First-principles data

orthorhombic perovskite potassium trifluoromanganate [No. 62]; r2SCAN+U; electrons per atom (filled shells, K 3p): 6.0; band centre from the valence band top (filled shells, K 3p): -12.42 eV; electrons per atom (filled shells, Mn 3d): 5.2; band centre from the valence band top (filled shells, Mn 3d): -1.57 eV; electrons per atom (filled shells, F 2p): 5.8; band centre from the valence band top (filled shells, F 2p): -4.16 eV
Tm$_{2}$Ni$_{3}$Si$_{5}$ [No. 72]; r²SCAN; electrons per atom (filled shells, Tm 5d): 2.5; band centre from the Fermi level (filled shells, Tm 5d): -3.51 eV; electrons per atom (filled shells, Ni 3d): 8.9; band centre from the Fermi level (filled shells, Ni 3d): -2.96 eV; electrons per atom (filled shells, Si 3p): 2.9; band centre from the Fermi level (filled shells, Si 3p): -4.46 eV
NiSb$_{2}$ (nickel diantimonide) [No. 58]; r²SCAN; electrons per atom (filled shells, Ni 3d): 8.9; band centre from the Fermi level (filled shells, Ni 3d): -2.52 eV; electrons per atom (filled shells, Sb 5s): 1.8; band centre from the Fermi level (filled shells, Sb 5s): -9.49 eV; electrons per atom (filled shells, Sb 5p): 3.3; band centre from the Fermi level (filled shells, Sb 5p): -3.39 eV
Ti$_{5}$Ir$_{6}$Zn [No. 71]; r²SCAN; electrons per atom (filled shells, Ti 3d): 2.8; band centre from the Fermi level (filled shells, Ti 3d): -2.99 eV; electrons per atom (filled shells, Ir 5d): 8.0; band centre from the Fermi level (filled shells, Ir 5d): -3.54 eV; electrons per atom (filled shells, Zn 3d): 9.9; band centre from the Fermi level (filled shells, Zn 3d): -7.45 eV